beta-gallium oxide (C2/m), As-on-O substitution, on the O site with 3 Ga neighbours at a mean 1.87 Å, net spin 1 μB at charge +2 and 0 μB at charge +1, in a metastable form at charge +2
functional: HISS
remark: one charge is never the lowest (negative U); such values missed their lab check
vertical transition energy for radiative electron capture, initial charge state +2: 2.29 eV
vertical photoionization energy for electron emission from charge state +1: 4.81 eV

CuAu-I ordered In₀.₅Ga₀.₅As, Pt-on-Ga substitution, net spin 0 μB at charge +1 and 1 μB at charge 0
functional: HSE06
remark: the spin is unsure; such energies were too low in their lab check
vertical transition energy for radiative electron capture, initial charge state +1: 0.39 eV
vertical photoionization energy for electron emission from charge state 0: 0.55 eV
vertical emission energy for recombination of a valence band hole with the defect in charge state 0: 0.08 eV
vertical valence-band-to-defect transition energy, initial charge +1: 0.24 eV

c-silicon, Ge-vacancy complex (Ge_Si–V_Si), net spin 0 μB at charge 0 and 1 μB at charge -1, in a metastable form at charge -1
functional: DD-r²SCAN
remark: the spin is unsure; a lower electronic state was found; such values missed their lab check
vertical transition energy for radiative electron capture, initial charge state 0: 0.27 eV
vertical photoionization energy for electron emission from charge state -1: 0.63 eV
vertical emission energy for recombination of a valence band hole with the defect in charge state -1: 0.52 eV
vertical valence-band-to-defect transition energy, initial charge 0: 0.87 eV

4H-silicon carbide, B-on-C substitution, on the quasi-cubic site of C, net spin 1 μB at charge 0 and 0 μB at charge -1
functional: HISS
remark: such values missed their lab check
vertical transition energy for radiative electron capture, initial charge state 0: 2.34 eV
vertical photoionization energy for electron emission from charge state -1: 3.31 eV
vertical emission energy for recombination of a valence band hole with the defect in charge state -1: 0.37 eV
vertical valence-band-to-defect transition energy, initial charge 0: 1.34 eV

β-silicon nitride, Si vacancy, net spin 1 μB at charge -1 and 0 μB at charge -2
functional: HSE06
remark: such energies were too low in their lab check
vertical transition energy for radiative electron capture, initial charge state -1: 3.07 eV
vertical photoionization energy for electron emission from charge state -2: 4.83 eV
vertical emission energy for recombination of a valence band hole with the defect in charge state -2: 0.93 eV
vertical valence-band-to-defect transition energy, initial charge -1: 2.70 eV

monoclinic hafnium oxide (P2₁/c), F–H complex (Fᵢ–Hᵢ), net spin 0 μB at charge 0 and 1 μB at charge -1
functional: HSE06
remark: one charge is never the lowest (negative U); the host also self-traps holes; such energies were too low in their lab check
vertical emission energy for recombination of a valence band hole with the defect in charge state -1: 4.62 eV

wurtzite gallium nitride (P6₃mc), Be-on-Ga substitution, net spin 1 μB at charge 0 and 0 μB at charge -1
functional: DD-r²SCAN
remark: this level is far from its measurements; such values missed their lab check
vertical transition energy for radiative electron capture, initial charge state 0: 1.72 eV
vertical valence-band-to-defect transition energy, initial charge 0: 1.97 eV

bixbyite indium oxide, Cr-on-In substitution, on the In site with 6 O neighbours at a mean 2.19 Å, net spin 1 μB at charge +2 and 2 μB at charge +1
functional: DD-r²SCAN
remark: such values missed their lab check
vertical transition energy for radiative electron capture, initial charge state +2: 1.43 eV

zinc-blende SiGe (F-43m), Pd on Si's site, an ordered alloy, net spin 1 μB at charge +1 and 0 μB at charge 0
functional: HSE06
remark: the same atoms are lower as another defect; the spin is unsure; such energies were too low in their lab check
vertical transition energy for radiative electron capture, initial charge state +1: 0.74 eV
vertical photoionization energy for electron emission from charge state 0: 0.99 eV
vertical emission energy for recombination of a valence band hole with the defect in charge state 0: 0.10 eV
vertical valence-band-to-defect transition energy, initial charge +1: 0.36 eV

IGZO (InGaZnO₄) (P2/m), W-on-Ga substitution, with its cations ordered, net spin 0 μB at charge +3 and 1 μB at charge +2
functional: HISS
remark: such values missed their lab check
vertical transition energy for radiative electron capture, initial charge state +3: 0.26 eV
vertical photoionization energy for electron emission from charge state +2: 2.64 eV
vertical emission energy for recombination of a valence band hole with the defect in charge state +2: 1.41 eV
vertical valence-band-to-defect transition energy, initial charge +3: 3.78 eV

diamond-cubic germanium, Ni on a lattice site, net spin 2 μB at charge 0 and 1 μB at charge -1
functional: r2SCAN
remark: the spin is unsure; such energies were too low in their lab check
vertical transition energy for radiative electron capture, initial charge state 0: 0.28 eV
vertical valence-band-to-defect transition energy, initial charge 0: 0.16 eV

α-quartz silica, Sb-on-Si substitution, net spin 0 μB at charge +1 and 1 μB at charge 0
functional: DD-r²SCAN
remark: such values missed their lab check
vertical transition energy for radiative electron capture, initial charge state +1: 3.17 eV
vertical photoionization energy for electron emission from charge state 0: 7.53 eV
vertical emission energy for recombination of a valence band hole with the defect in charge state 0: 3.05 eV
vertical valence-band-to-defect transition energy, initial charge +1: 7.41 eV

wurtzite aluminum nitride, C at an interstitial site, net spin 2 μB at charge 0 and 1 μB at charge -1, in a metastable form at charge 0
functional: r2SCAN
remark: the spin is unsure; such energies were too low in their lab check
vertical transition energy for radiative electron capture, initial charge state 0: 0.68 eV
vertical photoionization energy for electron emission from charge state -1: 2.85 eV
vertical emission energy for recombination of a valence band hole with the defect in charge state -1: 2.06 eV
vertical valence-band-to-defect transition energy, initial charge 0: 4.23 eV

hafnon (hafnium silicate), Si vacancy, net spin 1 μB at charge -1 and 2 μB at charge -2, in a metastable form at charge -1
functional: HISS
remark: may be a broken-symmetry spin state; one charge is never the lowest (negative U); the spin is unsure; such values missed their lab check
vertical transition energy for radiative electron capture, initial charge state -1: 3.55 eV
vertical photoionization energy for electron emission from charge state -2: 6.87 eV
vertical emission energy for recombination of a valence band hole with the defect in charge state -2: 1.34 eV
vertical valence-band-to-defect transition energy, initial charge -1: 4.66 eV

monoclinic zirconia, H at an interstitial site, net spin 1 μB at charge 0 and 0 μB at charge -1, in a metastable form at charge -1
functional: DD-r²SCAN
remark: one charge is never the lowest (negative U); a lower electronic state was found; the host also self-traps holes; such values missed their lab check
vertical emission energy for recombination of a valence band hole with the defect in charge state -1: 4.99 eV

zinc-blende gallium arsenide (F4̄3m), Ru-on-Ga substitution, net spin 0 μB at charge +1 and 1 μB at charge 0
functional: HISS
remark: such values missed their lab check
vertical transition energy for radiative electron capture, initial charge state +1: 0.91 eV
vertical photoionization energy for electron emission from charge state 0: 1.29 eV
vertical emission energy for recombination of a valence band hole with the defect in charge state 0: 0.42 eV
vertical valence-band-to-defect transition energy, initial charge +1: 0.81 eV

C (Fd-3m), Os on C's site, net spin 1 μB at charge +1 and 0 μB at charge 0
functional: HSE06
remark: such energies were too low in their lab check
vertical transition energy for radiative electron capture, initial charge state +1: 4.82 eV
vertical photoionization energy for electron emission from charge state 0: 4.92 eV
vertical emission energy for recombination of a valence band hole with the defect in charge state 0: 0.38 eV
vertical valence-band-to-defect transition energy, initial charge +1: 0.47 eV